Computed values

Compound; Symmetry; System; Functional; Remark; Defect formation energy [eV]; observed
scheelite LaNbO4; -; Nb_i^{×} defect, 24-atom cell, from the pure elements; PBEsol; -; 2.60; -
zircon-type LuAsO4; -; v_As^{×} defect, 48-atom cell, from the pure elements; r2SCAN+rVV10; doubtful: it includes the strain energy of another functional's geometry; 9.81; -
α-CsCl; -; v_Cs^{×} defect, 32-atom cell, Cs-rich; PBEsol; -; 4.80; -
Mo3 N4 W1; P-3m1; W_Mo^{×} defect (site 1 of 2), 32-atom cell, from the pure elements; LDA; -; 0.25; -
Pt2 S2 Se4 Ti1; P3m1; Ti_Pt^{×} defect (next to 3 S and 3 Se), 36-atom cell, from the pure elements; PET-MAD-S 1.6 (machine-learned potential); doubtful: it includes the strain energy of another functional's geometry; -1.89; -
Al6 As5 Ga1 Sb2; Cm; Cu_i^{×} defect, 42-atom cell, from the pure elements; LDA; -; 1.55; -
Ag3 Au1; Cmmm; Ag_Au^{×} defect, 32-atom cell, Au-rich; SevenNet-l3i5 (machine-learned potential); -; 0.18; -
Co4 Sc1 Ti1; F-43m; v_Ti^{×} defect, 24-atom cell, from the pure elements; SevenNet-l3i5 (machine-learned potential); -; 2.15; -
Mo7 N8 W1; Pmm2; v_N^{×} defect (site 3 of 4), 32-atom cell, from the pure elements; PET-OMat-S (machine-learned potential); -; 1.23; -
Mo1 N2 V1; P-6m2; Va_V^{×} defect, 32-atom cell, from the pure elements; LAK; doubtful: it includes the strain energy of another functional's geometry; 2.38; -
Mo3 W1; R-3m; v_Mo^{×} defect, 32-atom cell, W-rich; PET-OMAD-S (machine-learned potential); -; 3.15; -
Pt2 Si2 Y1; P4/nmm; v_Pt^{×} defect (5-fold site), 30-atom cell, from the pure elements; r2SCAN; -; 3.44; -
Al2 As1 P1; P-4m2; As_P^{×} defect, 32-atom cell, from the pure elements; rSCAN; doubtful: it includes the strain energy of another functional's geometry; 0.22; -
Sr2InAl7; C2; neutral Sr vacancy, 30-atom cell, from the pure elements; r2SCAN; doubtful; 2.96; -
Pd1 Pt1 S2 Se2; P21/c; Se_S^{×} defect, 24-atom cell, from the pure elements; PET-OMat-S (machine-learned potential); doubtful: it includes the strain energy of another functional's geometry; 0.06; -
CdZnO2; P3m1; neutral Cd vacancy (site 3 of 3), 36-atom cell, from the pure elements; PBEsol; -; 4.90; -
Al4TeSeS2; P3m1; neutral Al vacancy (site 2 of 4), 32-atom cell, from the pure elements; SevenNet-l3i5+D3(BJ) (machine-learned potential); -; 3.49; -
MgZn3O4; Amm2; neutral O vacancy (next to 2 Mg and 2 Zn), 32-atom cell, from the pure elements; PBE; -; 4.76; -
Cl2 I1 Tl3; P-6m2; v_I^{×} defect, 24-atom cell, from the pure elements; MACE-MPA-0 (machine-learned potential); -; 1.52; -
Cd1 Pb4 S1 Te4; Cm; Te_Pb^{×} defect (site 2 of 4), 30-atom cell, from the pure elements; PBEsol; -; 1.67; -
C5 Ge1 Si6; Pmm2; Ge_C^{×} defect (site 3 of 3), 48-atom cell, from the pure elements; PET-MAD-S 1.6 (machine-learned potential); -; 3.39; -
Al2 As1 Ga1 Sb2; Cm; v_Sb^{×} defect, 30-atom cell, from the pure elements; PBEsol; doubtful; 3.01; -
Al2 As3 Ga4 P3; P3m1; P_Al^{×} defect (next to 4 P), 36-atom cell, from the pure elements; LDA; -; 2.78; -
quaternary Heusler MnCoNiSn; -; Ni_Mn^{×} defect, 32-atom cell, from the pure elements; PBE; -; 0.34; -
C6 Nb1 Ta3 Ti2; Pm; v_Ta^{×} defect (site 1 of 3), 24-atom cell, from the pure elements; PET-OMat-S (machine-learned potential); -; 5.09; -
body-centered cubic Nb; -; v_Nb^{×} defect, 32-atom cell, from the pure elements; GFN1-xTB (tight binding); -; 0.58; Nb (bcc, Im-3m): vacancy formation energy 2.65 eV
Ge1 Hf1 N8 Si4; I-4; Li_i^{×} defect, 28-atom cell, from the pure elements; r2SCAN; doubtful: it includes the strain energy of another functional's geometry; 2.46; -
4H-Ge; -; Li_i^{×} defect, 32-atom cell, from the pure elements; PBEsol; doubtful; -0.17; -
Mo1 Se1 Te1; P-6m2; v_Mo^{×} defect (next to 6 Te), 24-atom cell, from the pure elements; PET-OMAD-S+D3(BJ) (machine-learned potential); -; 2.54; -
Zr2As3Se; P4mm; neutral As vacancy (8-fold site), 24-atom cell, from the pure elements; PET-OMat-S (machine-learned potential); -; 0.42; -
Pb4 Se5 Sn1; C2/m; v_Pb^{×} defect (site 2 of 2), 30-atom cell, from the pure elements; r2SCAN+SOC; doubtful: it includes the strain energy of another functional's geometry; 1.53; -
Hg2SSe; P-4m2; neutral Se vacancy, 32-atom cell, from the pure elements; SevenNet-0 (machine-learned potential); -; 1.17; -